DFT results

amorphous Si$_{3}$N$_{4}$ surface with 4.3 NH$_{2}$ nm⁻² and 4.3 NH nm⁻², reaction [C2F3O2]* + HfCp(NMe2)3 → NMe2* + [C2F3O2]Hf(C5H5)(NMe2)2 (HfCp(NMe2)3 = (cyclopentadienyl)tris(dimethylamido)hafnium) at a full inhibitor layer of CF3COOH (bound by CF3COOH + NH2* → C2O2F3* + NH3; 3.4 per nm²), 1.16 nm² cell; ωB97M-V//r2SCAN+rVV10 (remark: not checked against measurements; a higher saddle may lie on the way; its edge-sharing tetrahedra may be unusually reactive; one patch of a glass that a learned potential made; the slab has a lower form); transition-state energy relative to the separated reactants: 2.02 eV; barrier height measured from the adsorbed state: 2.92 eV
amorphous SiO$_{2}$ surface bearing 4.1 OH groups per nm², reaction O-H* + Mo(PhEt)2 → O-Mo(PhEt)(PhEt·H)* (Mo(PhEt)2 = bis(ethylbenzene)molybdenum) at a full inhibitor layer of (dimethylamino)trimethylsilane (bound by SiMe3(NMe2) + H* → SiC3H9* + C2H7N; 2.8 per nm²), less one molecule per cell,, 1.45 nm² cell; rev-vdW-DF2//r2SCAN+rVV10 (remark: not checked against measurements; a spectator ligand has slipped on or left its metal; from a constrained structure, not a true saddle; one patch of a glass that a learned potential made; the slab has a lower form); transition-state energy relative to the separated reactants: 1.74 eV; barrier height measured from the adsorbed state: 2.51 eV; change in transition-state energy due to the inhibitor (inhibited − uninhibited, most favorable site on each): 1.78 eV
amorphous Al$_{2}$O$_{3}$ surface bearing 7.2 OH groups per nm², reaction MoCl5 → MoCl4* + Cl* at a full inhibitor layer of pyrrole (bound by pyrrole + OH* → C4H4N* + H2O; 2.7 per nm²), 1.11 nm² cell; r2SCAN+rVV10 (remark: not checked against measurements; one patch of a glass that a learned potential made; the slab has a lower form); transition-state energy relative to the separated reactants: -0.41 eV; barrier height measured from the adsorbed state: 1.10 eV; change in transition-state energy due to the inhibitor (inhibited − uninhibited, most favorable site on each): 1.35 eV; reaction energy before product desorption, relative to the separated reactants: -0.69 eV
OH-covered Cu$_{2}$O(100) (5.6 bridging OH per nm²), a model for native Cu oxide, reaction Ru(tmm)(CO)3 → Ru(tmm)(CO)2* + CO (Ru(tmm)(CO)3 = tricarbonyl(trimethylenemethane)ruthenium) at a full inhibitor layer of (dimethylamino)trimethylsilane (bound by SiMe3(NMe2) + H* → SiC3H9* + C2H7N; 2.8 per nm²), 1.43 nm² cell; HSE06-D3(BJ)//r2SCAN+rVV10 (remark: not checked against measurements; from a constrained structure, not a true saddle); transition-state energy relative to the separated reactants: 3.44 eV; barrier height measured from the adsorbed state: 3.82 eV; change in transition-state energy due to the inhibitor (inhibited − uninhibited, most favorable site on each): 2.42 eV
TiN(111) covered by a complete O layer continuing the N sublattice, with H on one third of the O atoms, reaction O-H* + WF6 → O-WF5* + HF, 0.93 nm² cell; rev-vdW-DF2//r2SCAN+rVV10 (remark: r2SCAN+rVV10 missed its lab check on barriers); transition-state energy relative to the separated reactants: 0.04 eV
Ru (0001), bare, reaction RuO4 → RuO3* + O* at a full inhibitor layer of hexafluoroacetylacetone (enol) (bound by Hhfac → C5HO2F6* + ½ H2; 2.5 per nm²), 1.57 nm² cell; r2SCAN+rVV10 (remark: not checked against measurements; from a constrained structure, not a true saddle; the top may be a constrained point on the way into the layer); transition-state energy relative to the separated reactants: 0.19 eV; change in transition-state energy due to the inhibitor (inhibited − uninhibited, most favorable site on each): 5.45 eV
Pt (111), bare, reaction MoO2Cl2 → MoO2Cl* + Cl* at a full inhibitor layer of acetylacetone (enol) (bound by Hacac → C5H7O2* + ½ H2; 2.4 per nm²), 1.67 nm² cell; optB88-vdW//r2SCAN+rVV10 (remark: not checked against measurements; a higher saddle may lie on the way; an unconfirmed saddle; the inhibitors move aside, over an unknown barrier); transition-state energy relative to the separated reactants: -0.30 eV; barrier height measured from the adsorbed state: 0.49 eV; change in transition-state energy due to the inhibitor (inhibited − uninhibited, most favorable site on each): 0.81 eV
bare Co(0001), reaction MoO2Cl2 → MoO2Cl* + Cl* at a full inhibitor layer of 3-hexyne (bound by hexyne → C6H9* + ½ H2; 3.4 per nm²), less one molecule per cell,, 1.47 nm² cell; r2SCAN+rVV10 (remark: not checked against measurements; from a constrained structure, not a true saddle; the reference layer relaxed to a lower form); transition-state energy relative to the separated reactants: -2.74 eV
hydrogenated amorphous SiC with 42 atomic percent hydrogen (simulated as Si$_{40}$C$_{44}$H$_{60}$), reaction Si-H + NH3 → Si-NH2 + H2 of one molecule with one Si-H bond, at one 1.49 Å bond picked as typical, with the attacked Si bonded to 1 H, 2 C and 1 Si, and the leaving H to 1 Si; rev-vdW-DF2 on r2SCAN+rVV10 geometries (remark: barely checked against measurements; the glass is a bond-switching model; probably about 0.2 eV too low, to judge by coupled cluster on molecules); transition state energy E$_{TS}$ (referenced to the free gas and pristine glass): 1.87 eV; activation energy relative to the molecule's lowest-energy state next to the bond: 1.91 eV
W (110), bare, reaction [C5H14NSi]* + AlMe3 → Me* + [C5H14NSi]AlMe2* (AlMe3 = trimethylaluminium) at a full inhibitor layer of (dimethylamino)trimethylsilane (bound by SiMe3(NMe2) → SiC5H14N* + ½ H2; 2.0 per nm²), 1.48 nm² cell; r2SCAN+rVV10 (remark: not checked against measurements; from a constrained structure, not a true saddle); transition-state energy relative to the separated reactants: -0.36 eV; barrier height measured from the adsorbed state: 0.16 eV
amorphous TiO$_{2}$ surface bearing 4.1 OH groups per nm², reaction O-H* + Ru(EtCp)2 → O-Ru(EtCp)* + EtCpH (Ru(EtCp)2 = bis(ethylcyclopentadienyl)ruthenium) at a full inhibitor layer of aniline (bound by aniline + OH* → C6H6N* + H2O; 2.7 per nm²), 1.46 nm² cell; r2SCAN+rVV10 (remark: not checked against measurements; one patch of a glass that a learned potential made); transition-state energy relative to the separated reactants: 1.49 eV; barrier height measured from the adsorbed state: 2.59 eV; change in transition-state energy due to the inhibitor (inhibited − uninhibited, most favorable site on each): 1.08 eV; reaction energy before product desorption, relative to the separated reactants: 0.41 eV; overall reaction energy, separated reactants to separated products: 1.65 eV
amorphous SiBCN network in which 8% of the atoms are hydrogen (simulation cell Si$_{28}$B$_{24}$N$_{54}$C$_{8}$H$_{10}$), reaction Si-N + NH3 → Si-NH2 + H-N of one molecule with one Si-N bond, at one 1.74 Å bond picked as typical, with the attacked Si bonded to 4 N, and the leaving N to 1 B and 2 Si at angles of 116° and 121° to the bond; r2SCAN on r2SCAN+rVV10 geometries (remark: barely checked against measurements; the glass is a bond-switching model; other bonds change too; this glass's gap and easiest reactions may be those of defects; probably about 0.2 eV too low, to judge by coupled cluster on molecules; the attacked bond doesn't fully break); transition state energy E$_{TS}$ (referenced to the free gas and pristine glass): 2.58 eV; activation energy relative to the molecule's lowest-energy state next to the bond: 1.91 eV
amorphous Si$_{36}$N$_{22}$C$_{28}$H$_{54}$ (SiCN:H, [H] = 39 at.%), reaction Si-N + HBr → Si-Br + H-N of one molecule with one Si-N bond, at one 1.79 Å bond picked for a low product, with the attacked Si bonded to 4 N, and the leaving N to 3 Si at angles of 112° and 127° to the bond; r2SCAN+rVV10 (remark: barely checked against measurements; the glass is a bond-switching model; probably about 0.2 eV too low, to judge by coupled cluster on molecules); transition state energy E$_{TS}$ (referenced to the free gas and pristine glass): 3.59 eV; activation energy relative to the molecule's lowest-energy state next to the bond: 3.97 eV
hydroxylated m-ZrO$_{2}$($\bar{1}$11) slab carrying 4.5 bridging OH per nm², reaction O-H* + Ru(EtCp)2 → O-Ru(EtCp)* + EtCpH (Ru(EtCp)2 = bis(ethylcyclopentadienyl)ruthenium) at a full inhibitor layer of butylphosphonic acid (bound by BuPO3H2 + OH* → PC4H10O3* + H2O; 4.5 per nm²), less one molecule per cell,, 1.33 nm² cell; HSE06-D3(BJ)//r2SCAN+rVV10 (remark: not checked against measurements; from a constrained structure, not a true saddle; the reference layer relaxed to a lower form); transition-state energy relative to the separated reactants: 4.67 eV; barrier height measured from the adsorbed state: 5.64 eV; change in transition-state energy due to the inhibitor (inhibited − uninhibited, most favorable site on each): 3.89 eV
Si$_{27}$C$_{18}$O$_{45}$H$_{54}$ supercell representing low-k OSG (SiCOH) with 2 terminal methyls per 3 Si, reaction Si-O + HBr → Si-Br + H-O of one molecule with one Si-O bond, at one 1.65 Å bond picked for a low transition state, with the attacked Si bonded to 3 O and 1 C, and the leaving O to 2 Si at an angle of 127° to the bond; r2SCAN+rVV10 (remark: barely checked against measurements; the glass is a bond-switching model; probably about 0.2 eV too low, to judge by coupled cluster on molecules); transition state energy E$_{TS}$ (referenced to the free gas and pristine glass): 0.72 eV; activation energy relative to the molecule's lowest-energy state next to the bond: 0.87 eV
amorphous SiOₓ with x = 1.75 (modelled as Si40O70), reaction Si-Si + H2O → Si-OH + H-Si of one molecule with one Si-Si bond, at one 2.35 Å bond picked for a low product and as typical, with the attacked Si bonded to 3 O and 1 Si, and the leaving Si to 3 O and 1 Si at angles of 102°, 103° and 132° to the bond; r2SCAN on r2SCAN+rVV10 geometries (remark: barely checked against measurements; the glass is a bond-switching model; other bonds change too; probably about 0.2 eV too low, to judge by coupled cluster on molecules); transition state energy E$_{TS}$ (referenced to the free gas and pristine glass): 1.97 eV; activation energy relative to the molecule's lowest-energy state next to the bond: 2.39 eV